First-principles data

At the rev-vdW-DF2//r2SCAN+rVV10 level, the etch step (*O)SiF3 + SF4(g) → *OSF3 + SiF4(g) (SF4 breaking the last Si-O back bond; once the site has reacted with 2 HF) on a-SiO2 surface with OH coverage of 4.1 nm⁻² (surface Si with pre-reaction bonds to F of 1.56, 1.57 and 1.57 Å and to O of 1.60 Å, of which the 1.60 Å one breaks, lateral cell area 1.45 nm²) (remark: r2SCAN+rVV10 missed its lab check on barriers; one patch of a glass that a learned potential made; one site of one small amorphous model; the surface is metastable, as it has a lower form) shows a reaction barrier measured from the adsorbed initial state of 0.57 eV, a barrier height relative to the separated reactants of 0.15 eV and an activation energy E_a of the reverse reaction from an intermediate of 0.18 eV.